Compound & System & Method & Remark & Result \\
\hline
reaction Si2H6* → 2 SiH3* on Si-terminated C54-TiSi2(111) & - & RPBE//rev-vdW-DF2 & not checked against measurements & reaction energy (each species adsorbed separately) -0.29 eV \\
CH$_{3}$CH$_{2}$CHC* → CH$_{3}$CHCHC* + H* on Ru(0001) & - & RPBE//rev-vdW-DF2 & not checked against measurements & reaction energy (each species adsorbed separately) 0.07 eV \\
the reaction C2H4* → 2 CH2* on Rh(111) & - & r2SCAN+rVV10//rev-vdW-DF2 & not checked against measurements; the slab's lower magnetic state isn't used & reaction energy (each species adsorbed separately) 0.11 eV \\
conversion of Mo(acac)3 adsorbed on Mo(110) to surface-bound Mo(CH$_{3}$C(O)CC(CH$_{3}$)O)(acac)2 plus one hydrogen adatom & acac: acetylacetonate & rev-vdW-DF2 & this method puts whole depositions too far uphill & reaction energy (each species adsorbed separately) -0.32 eV \\
otherwise H-covered Si(001)-2×1, with its top three layers of Ge & reaction Cl* + H* → HCl(g) (recombinative desorption; both atoms leave one Ge atom) with both atoms from the first of two neighbouring top atoms that aren't dimerised (GeH-Cl and GeH-H), cell cross-section 2.36 nm² parallel to the surface & ωB97M-V//r2SCAN+rVV10 with a CCSD(T) cluster correction & not checked against measurements & reaction energy (to the separated products) 1.52 eV; reaction energy (to the adsorbed products, before desorption) 1.37 eV; desorption energy of the gaseous product 0.15 eV \\
surface reaction Ti(NH$_{2}$)I$_{4}$(ads) → Ti(HI)(NH)I$_{3}$(ads) on TiN(100) with N/Ti termination & - & optB88-vdW//rev-vdW-DF2 & this method puts whole depositions too far uphill & reaction energy (each species adsorbed separately) 1.01 eV \\
amorphous SiO$_{2}$ with 4.1 OH/nm² & reaction O-H* + (O)2Si(SiCl3)Cl* → (O)3Si(SiCl3)* + HCl (later ligand exchange; following O-H* + Si2Cl6 → O-Si(SiCl3)Cl2* + HCl and then O-H* + O-Si(SiCl3)Cl2* → (O)2Si(SiCl3)Cl* + HCl; the grafted Si is bonded to two O of the surface; SiCl3 = trichlorosilyl), cell cross-section 1.45 nm² parallel to the surface & rev-vdW-DF2//r2SCAN+rVV10 & not checked against measurements; may be largely strain; one patch of a glass that a learned potential made & reaction energy (to the separated products) 2.01 eV; reaction energy (to the adsorbed products, before desorption) 1.79 eV; desorption energy of the gaseous product 0.21 eV \\
conversion of adsorbed CH$_{3}$C(N)NC(CH$_{2}$)O and adsorbed oxygen into adsorbed CH$_{3}$C(N)NC(CH)O and adsorbed OH on Cu(111) & - & r2SCAN+rVV10//rev-vdW-DF2 & not checked against measurements & reaction energy (each species adsorbed separately) 0.19 eV \\
Ir(CH$_{2}$CHCH$_{2}$)$_{3}$* → Ir(CH$_{2}$CHCH$_{2}$)$_{2}$* + CH$_{2}$CHCH$_{2}$* on Ir(211) & - & RPBE//rev-vdW-DF2 & this method puts whole depositions too far uphill & reaction energy (each species adsorbed separately) -1.72 eV \\
the reaction Sc(Me-amd)Cp2* + H* → Sc(Me-amd)(Cp)* + CpH* on Al/Sc-terminated Al3Sc(111) & Me-amd: N,N'-dimethylacetamidinate & RPBE//rev-vdW-DF2 & this method puts whole depositions too far uphill & reaction energy (each species adsorbed separately) 0.33 eV \\
the reaction Ta(N(CH3)2)2N* → Ta(N(CH3)2)N* + N(CH3)2* on N-terminated ε-TaN(10-11) & - & RPBE//rev-vdW-DF2 & this method puts whole depositions too far uphill & reaction energy (each species adsorbed separately) 0.16 eV \\
Si(100)-(2×1):F with one F on each dimer atom & etch step (*Ge)2SiF2 → the surface without it + SiF2(g) (SiF2 leaving; once the site has reacted with 1 F2; Ge in place of two of the site's Si neighbours), simulation cell with a 1.18 nm² cross-section parallel to the surface & HSE06-D3(BJ)//r2SCAN+rVV10 & r2SCAN+rVV10 missed its lab check on desorption & reaction energy (to the separated products) 2.96 eV; desorption energy of the gaseous product 0.55 eV \\
the reaction CH3N(C)CH2CH2NCH* → CH3N(C)CH2CH2N* + CH* on Al/Ni-terminated NiAl(110) & - & optB88-vdW//rev-vdW-DF2 & not checked against measurements & reaction energy (each species adsorbed separately) -0.37 eV \\
ring opening of adsorbed cyclo[CCH(O)CHCCHCH] to CHCCHCHCCHO* on W(110) & - & r2SCAN+rVV10//rev-vdW-DF2 & not checked against measurements & reaction energy (each species adsorbed separately) -1.88 eV \\